DFT results

PbGeTeSe in Pmn2_1; HSE06 with spin-orbit coupling; spin splitting at the conduction edge in HSE06 92 meV; band gap with spin-orbit coupling in HSE06 0.21 eV; spin splitting at the valence edge in HSE06 152 meV; excess of the least direct gap over the band gap with spin-orbit coupling in HSE06 0.20 eV; valley splitting of the valence edge in HSE06 0.000 meV
SrS2O6 in R-3m; DFT-r2SCAN; electronic permittivity 2.70; lowest optical vibration at Γ -109 cm⁻¹; highest vibration at Γ, with the longitudinal shift 1332 cm⁻¹
InV3O9 (110) surface in C2/m; r²SCAN+rVV10; surface energy 0.83 J/m²
Li4Cu2Te3 in P-3m1; r²SCAN+D4; volume 20.8 Å³ per atom
Hf4CN3 in Pm-3m; DFT-r2SCAN; density 13.50 g/cm³; energy above competing phases 13 meV/atom; cohesive energy 7.66 eV/atom; states at Fermi level 0.26 per eV per atom
SrCeV2O8 in P21/c; r²SCAN+U; bulk modulus 86 GPa
cadmoselite (CdSe), temperature: 300; r²SCAN+rVV10; lattice thermal conductivity along c at 300 K by the Boltzmann equation in r2SCAN 5.56 W/(m K) [experiment: thermal conductivity = 6.9 W/(m K) (hexagonal, single crystal, along c)]
α-MoB; DFT-r2SCAN; spin polarisation of the current, negative for the minority spin 0.00 %; lowest plasma frequency of any direction 4.78 eV; highest plasma frequency of any direction 5.92 eV; resistivity times mean free path 10.5 10⁻¹⁶ Ω m²; resistivity times mean free path, along the best axis 9.2 10⁻¹⁶ Ω m²; resistivity times mean free path, along the worst axis 14.4 10⁻¹⁶ Ω m²
Sn2As in P-3m1, (11-20) surface; r²SCAN+rVV10; surface energy 0.60 J/m²
CS2 (113) surface in Cmce; r²SCAN+rVV10; surface energy 0.11 J/m²
As2S3 in P-3m1, temperature: 600, bands: hse06, doping: 21; Boltzmann transport at a constant relaxation time (r²SCAN's bands fitted to HSE06's, with spin-orbit coupling); Seebeck coefficient with 10²¹ holes per cm³ at 600 K from the bands alone 149 μV/K; conductivity mass with 10²¹ holes per cm³ at 600 K 0.83 mₑ; complexity factor with 10²¹ holes per cm³ at 600 K 6.9; peak power factor with holes at 600 K for 10 fs 75.8 μW/(cm K²); peak power factor with holes at 600 K for 10 fs along the best axis 94.1 μW/(cm K²); ratio of the best axis's peak power factor with holes at 600 K to the worst axis's at that doping 2.4
BaTaNbO6 in P-1; r²SCANh; energy of formation -3.20 eV per atom
Pt7I8Br6 in P1; DFT-r2SCAN; energy of formation -0.25 eV per atom
Ti3CN2 in Immm; DFT-r2SCAN; resistivity at 300 K 15.3 μΩ cm
Sc2WC2N in P-3m1; revTPSS; energy of formation -1.00 eV per atom
FeAu2RhO4 in P2/m; r²SCAN+U; largest atomic moment 3.98 μB; magnetisation 0.00 T; lead of parallel spins over the best other order -10 meV per magnetic atom